Simulation summary

Crystal	Space group	Method	Directionally averaged Drude plasma energy [eV]
Li2HgTl	P4/mmm	r²SCAN+rVV10, from the Fermi surface	8.30
tetragonal DyPt2Ge2	I4/mmm, No. 139	r²SCAN+rVV10, from the Fermi surface	5.27
1T-TiTe2	P-3m1, No. 164	r²SCAN+rVV10, from the Fermi surface	2.73
orthorhombic CaPdIn4	Cmcm, No. 63	r²SCAN, from the Fermi surface	5.24
tetragonal Ca5Sn3H	I4/mcm, No. 140	r²SCAN, from the Fermi surface	1.59
orthorhombic Mg2Pd3Au	Cmmm, No. 65	r²SCAN, from the Fermi surface	5.98
tetragonal NaSr4Ge3	I4/mcm, No. 140	r²SCAN, from the Fermi surface	1.63
W3Al	Pm-3n	r²SCAN, from the Fermi surface	4.64
tetragonal ScRu2P2	I4/mmm, No. 139	r²SCAN, from the Fermi surface	4.38
monoclinic K2Sb3Te6	C2/m, No. 12	r²SCAN+rVV10, from the Fermi surface	2.00
cubic Ti4Re3Ni	Im-3m, No. 229	r²SCAN, from the Fermi surface	5.01
trigonal YAl2Si2	P-3m1, No. 164	r²SCAN, from the Fermi surface	4.78
triclinic Pt4Cu5Al	P-1, No. 2	r²SCAN, from the Fermi surface	5.71
tetragonal LaAg8Al4	I4/mmm, No. 139	r²SCAN, from the Fermi surface	4.52
hexagonal Nb3SeS3	P6_3/m, No. 176	r²SCAN+rVV10, from the Fermi surface	1.62
monoclinic Mg2Ir2Ge	C2/c, No. 15	r²SCAN, from the Fermi surface	1.65
trigonal Li2TiAs2	P-3m1, No. 164	r²SCAN+rVV10, from the Fermi surface	2.11
Zr3AlC	Pm-3m	r²SCAN, from the Fermi surface	3.51
orthorhombic Ta5Ga2As	Fmmm, No. 69	r²SCAN+rVV10, from the Fermi surface	2.91
tetragonal Ta4Ru	I4/m, No. 87	r²SCAN, from the Fermi surface	5.13
TlNb4O5F	P4/mmm	r²SCAN, from the Fermi surface	2.53
monoclinic Zr4CN	C2/m, No. 12	r²SCAN, from the Fermi surface	4.12
tetragonal Pd4Si	I4/m, No. 87	r²SCAN, from the Fermi surface	5.60
monoclinic K3Ag2	C2/c, No. 15	r²SCAN+rVV10, from the Fermi surface	2.41